{"formula": "Pt-Ag-Cu compound Pt3AgCu8", "sg": "C2/m", "case": "(001) surface plane, film 6.4 angstroms in thickness", "xc": "DFT (r2SCAN)", "remark": "doubtful", "density of states within about 0.2 eV of the Fermi energy [states/eV per atom]": 0.326}
{"formula": "ordered Hf0.75Zr0.25C(110) surface", "sg": "P4/mmm", "case": "film 6.9 angstroms in thickness", "xc": "hybrid DFT (HSE06)", "density of states within about 0.2 eV of the Fermi energy [states/eV per atom]": 0.108}
{"formula": "TaAs2", "sg": "I4/mmm", "case": "(101) surface, 9.5 Å film", "xc": "optB88-vdW", "remark": "doubtful", "density of states within about 0.2 eV of the Fermi energy [states/eV per atom]": 0.458}
{"formula": "TaAlB (tantalum aluminum boride)", "sg": "Cmcm", "case": "(001) surface plane, film 7.7 angstroms in thickness", "xc": "v2-sregTM", "density of states within about 0.2 eV of the Fermi energy [states/eV per atom]": 0.351}
{"formula": "ordered W0.625Mo0.375(10-10) surface", "sg": "R32", "case": "film 4.1 angstroms in thickness", "xc": "DFT (PBEsol)", "density of states within about 0.2 eV of the Fermi energy [states/eV per atom]": 1.053}
{"formula": "U-Hg compound UHg2", "sg": "P6/mmm", "case": "(11-20) surface plane, film 5.1 angstroms in thickness", "xc": "DFT (r2SCAN)", "density of states within about 0.2 eV of the Fermi energy [states/eV per atom]": 0.826, "spin polarisation near the Fermi level [%]": 9.86, "highest spin moment of any atom [μB]": 3.152}
{"formula": "Fe-Pd-Ni compound Fe2Pd3Ni", "case": "(100) film, ~12 Å slab cut parallel to {112} of the tetragonal parent structure, with Co occupying the outermost Fe sites", "xc": "BLYP", "density of states within about 0.2 eV of the Fermi energy [states/eV per atom]": 1.175, "spin polarisation near the Fermi level [%]": -74.81, "highest spin moment of any atom [μB]": 3.013}
{"formula": "TiCo6Sn6", "sg": "P6/mmm", "case": "(10-11) surface, 12.0 Å film", "xc": "DFT (r2SCAN)", "density of states within about 0.2 eV of the Fermi energy [states/eV per atom]": 0.535, "spin polarisation near the Fermi level [%]": -17.07, "highest spin moment of any atom [μB]": 1.859}
{"formula": "Pd-Ag-Sn compound PdAgSn4", "sg": "P4/mmm", "case": "(101) surface plane, film 7.6 angstroms in thickness", "xc": "DFT (r2SCAN)", "remark": "doubtful", "density of states within about 0.2 eV of the Fermi energy [states/eV per atom]": 0.366}
{"formula": "YCuP (yttrium copper phosphide)", "sg": "P-6m2", "case": "(11-20) surface plane, film 7.8 angstroms in thickness", "xc": "DFT (r2SCAN)", "density of states within about 0.2 eV of the Fermi energy [states/eV per atom]": 0.673}
{"formula": "ThPo2Br2", "sg": "C2/m", "xc": "hybrid DFT (HSE06)", "density of states within about 0.2 eV of the Fermi energy [states/eV per atom]": 0.169}
{"formula": "Ga-Al compound GaAl5", "sg": "P-6m2", "case": "(11-20) surface plane, film 8.5 angstroms in thickness", "xc": "hybrid DFT (HSE06)", "remark": "doubtful", "density of states within about 0.2 eV of the Fermi energy [states/eV per atom]": 0.294}
{"formula": "InZr4C2S", "sg": "P-6m2", "xc": "r²SCAN+D3(BJ)", "density of states within about 0.2 eV of the Fermi energy [states/eV per atom]": 0.226}
{"formula": "molybdenum hemicarbide(10-10) surface", "sg": "P-31m", "case": "film 9.0 angstroms in thickness", "xc": "r²SCAN+SOC", "density of states within about 0.2 eV of the Fermi energy [states/eV per atom]": 0.778}
{"formula": "ordered Ba0.5Sr0.25Ca0.25(110) surface", "sg": "P4mm", "case": "film 13.5 angstroms in thickness", "xc": "hybrid DFT (HSE06)", "density of states within about 0.2 eV of the Fermi energy [states/eV per atom]": 1.130}
{"formula": "Ni-Cu-Al compound Ni6Cu5Al", "sg": "Immm", "case": "(001) surface plane, film 16.0 angstroms in thickness", "xc": "hybrid DFT (HSE06)", "density of states within about 0.2 eV of the Fermi energy [states/eV per atom]": 0.413}
{"formula": "Ta2WCu", "sg": "P4/mmm", "case": "(110) surface, 6.9 Å film", "xc": "DFT (r2SCAN)", "density of states within about 0.2 eV of the Fermi energy [states/eV per atom]": 0.785}
{"formula": "Cr-Ir compound CrIr4", "case": "(110) film, ~8 Å thick ({210} of the parent cubic lattice), outermost Ir replaced by Au", "xc": "DFT (r2SCAN)", "density of states within about 0.2 eV of the Fermi energy [states/eV per atom]": 0.863, "spin polarisation near the Fermi level [%]": 25.92, "highest spin moment of any atom [μB]": 2.990}
{"formula": "Co-Cu compound Co5Cu2", "sg": "R-3m", "case": "(11-20) surface plane, film 3.7 angstroms in thickness", "xc": "DFT (r2SCAN)", "density of states within about 0.2 eV of the Fermi energy [states/eV per atom]": 0.615, "spin polarisation near the Fermi level [%]": -63.65, "highest spin moment of any atom [μB]": 2.098}
{"formula": "Ru-Ni compound Ru5Ni2", "sg": "R-3m", "case": "(11-20) surface plane, film 6.6 angstroms in thickness", "xc": "hybrid DFT (HSE06)", "density of states within about 0.2 eV of the Fermi energy [states/eV per atom]": 0.832}
{"formula": "Pd2Au8Ag", "sg": "C2/m", "case": "(110) surface, 7.8 Å film", "xc": "r²SCAN+SOC", "density of states within about 0.2 eV of the Fermi energy [states/eV per atom]": 0.291}
{"formula": "manganese(IV) oxide", "case": "(001) film, around 10 angstroms thick, outermost oxygen swapped out for selenium", "xc": "hybrid DFT (HSE06)", "density of states within about 0.2 eV of the Fermi energy [states/eV per atom]": 0.094, "spin polarisation near the Fermi level [%]": 81.79, "highest spin moment of any atom [μB]": 3.309}
{"formula": "Cr3C2", "sg": "R-3c", "case": "(0001) surface, 9.1 Å film", "xc": "DFT (LDA)", "density of states within about 0.2 eV of the Fermi energy [states/eV per atom]": 0.817}
{"formula": "Y2SnC", "sg": "R-3m", "case": "(11-20) surface, 7.2 Å film", "xc": "SOGGA", "remark": "doubtful", "density of states within about 0.2 eV of the Fermi energy [states/eV per atom]": 0.386}